Simulation summary

Task: estimate the r²SCAN result for the sodium uranium sulfide Na₇US₆ [R3, #146].
Answer: formation energy -1.41 eV per atom

Q: What does r²SCAN give for SrHfCu4Al2 [P-6m2]?
A: The volume is 17.7 Å³ per atom.

Task: estimate the r²SCAN result for the Y-Mg-Pd compound YMg₃Pd₂ [Immm, #71].
Answer: absorption of a small sphere in water (400 to 700 nm) 27 μm²/μm³ and absorption of a small sphere in water (700 to 1350 nm) 4.1 μm²/μm³

Task: estimate the r²SCAN+rVV10 result for the Sr-Y-Bi compound SrYBi [I4/mmm, #139].
Answer: electrons per atom (filled shells, Y 4d) 2.1, band centre from the Fermi level (filled shells, Y 4d) -1.60 eV, electrons per atom (filled shells, Bi 6s) 1.7, band centre from the Fermi level (filled shells, Bi 6s) -11.35 eV, electrons per atom (filled shells, Bi 6p) 4.4 and band centre from the Fermi level (filled shells, Bi 6p) -2.88 eV

Q: What does r²SCAN give for TbCd [Pm-3m]?
A: The hydrostatic bulk modulus is 60.0 GPa.

Task: estimate the r²SCAN result for La2Ir3PdAl4 [P-4m2].
Answer: interband ε2 (3 eV) 12 and interband ε2 (5 eV) 6.8

Task: estimate the r²SCAN result for the Cu-Ga compound CuGa₂ [I4/mcm, #140].
Answer: bulk modulus 99 GPa

Task: estimate the r²SCAN result for NbPd5As [P4/mmm].
Answer: interband ε2 (0.5 eV) 60, interband ε2 (0.75 eV) 38, interband ε2 (1 eV) 29, interband ε2 (1.25 eV) 27, interband ε2 (1.5 eV) 38 and interband ε2 (2 eV) 30

Q: What does r²SCAN+U give for the barium calcium copper oxide BaCaCuO₃ [C2/m, #12]?
A: The field gradient Vzz (Ba) is -12.8 ×10²¹ V/m², the field gradient's asymmetry (Ba) is 0.11, the quadrupole coupling size (Ba) is 73.0 MHz, the highest NQR line (Ba) is 36.6 MHz, the field gradient Vzz (Ca) is -0.79 ×10²¹ V/m² and the field gradient's asymmetry (Ca) is 0.44.

Q: What does r²SCAN give for the sodium manganese vanadium selenide Na₃MnV₂Se₆ [C2/m, #12]?
A: The quadrupole coupling size (V) is 2.39 MHz and the highest NQR line (V) is 0.474 MHz.

Task: estimate the r²SCAN result for the Sr-Au-Zn compound Sr₂Au₂Zn [Immm, #71].
Answer: unscreened plasma energy of free electrons 4.30 eV, least unscreened plasma energy over polarisations 3.58 eV, lowest plasmon 4.22 eV, width of clear window above plasmon 0.00 eV, plasmonic quality −ε1/ε2 at 633 nm 1.4 and sunlight absorbed by an opaque piece 32 %

Task: estimate the r²SCAN+U result for the strontium indium uranium bromide SrIn₂UBr₈ [P-1, #2].
Answer: electrons per atom (filled shells, Br 4p) 5.4 and band centre from the valence band top (filled shells, Br 4p) -2.29 eV